Computed values

Crystal, Space group, Case, Method, Remark, Result, experimental value
ordered MoS1.5Se0.5, P3m1, "[11-20], [0001] shear strain component = +1.2%", LDA, doubtful, CBM effective mass 0.54 m_0, -
Ca2TiSnO6, Amm2, -, PBE, -, CBM effective mass 0.68 m_0, -
PtSe, -, freestanding sheet, r²SCAN+rVV10, -, work function Φ 5.2 eV, -
beta-quartz O2Si, -, "biaxial ε∥ = +3%, (0001) plane", PBE, -, unit-cell edge length a 5.261 Å; c-axis length 5.382 Å; ρ 2.320 g cm⁻³; mean NN distance 1.632 Å; d_min(O–first shell) 1.632 Å; first-shell O bond distance (max.) 1.632 Å, "unstrained O2Si (high-temperature quartz, P6222): a = 5, c = 5.46 Å (high-temperature phase, above 573 C); unstrained O2Si (α-quartz (high-temperature form), P6222): density 2.52 g/cm³"
thortveitite-type Mg2As2O7, C2/m, -1.6% uniaxial strain along [100], PBEsol, -, first-shell Mg bond distance (max.) 2.137 Å; mean ε_trans 0.533 %, -
IrNiGe2, P21/m, -, PET-OMat-S (machine-learned potential), -, isotropic shear modulus μ (Hill approximation) 63.66 GPa; E_VRH 166.7 GPa; ν_VRH 0.310; isotropic aggregate VP 4.595 km/s; S-wave velocity of the polycrystalline material 2.413 km/s; Debye temperature ΘD from the average sound velocity 325.5 K, -
ordered Sn0.5Si0.5O2, Cmmm, -, r²SCAN+rVV10, -, softest optical mode frequency at q = 0 (negative if unstable) 144.2 cm^-1, -
Gd2CuO4, I4/mmm, -, PBE, doubtful, electronic density of states near the Fermi level (within about 0.2 eV) 0.107 states/eV per atom; spin polarization near the Fermi level 4.29 %, -
Cl4CuY, P2/m, -, r2SCAN, doubtful, mh* (harmonic average over directions) 2.946 m_0, -
LaGe2SbTe5, P3m1, -, PBEsol, -, CBM effective mass 0.23 m_0, -
Al3As3V2, R32, ferromagnetic order, PBEsol, -, electronic density of states near the Fermi level (within about 0.2 eV) 0.548 states/eV per atom; spin polarization near the Fermi level -39.49 %; maximum local spin moment 1.061 μB, -
RuNi3Si4, Pm, -, PBE, -, atomic volume 13 Å3/atom, -
As2Ga4PSb, Pm, -, GFN1-xTB (tight binding), -, Debye temperature ΘD from the average sound velocity 275.9 K, -
CO2, Fd-3m, -, PBE, -, isotropic shear modulus μ (Hill approximation) 134.2 GPa; E_VRH 332.5 GPa; second-order elastic constant C11 334.2 GPa; second-order elastic constant C12 150.8 GPa; second-order elastic constant C44 173.3 GPa, "CO2 (solid, Pa-3): Young's modulus 13.12 GPa (80 K)"
BiSbSe3, Pnma, -, r²SCAN+rVV10, -, computed band gap 1.0 eV, -
GeO6Si2, C222, under uniaxial strain of -1% in the [100] direction, PBEsol, -, first-shell Si bond distance (max.) 1.620 Å; mean ε_trans 0.353 %, -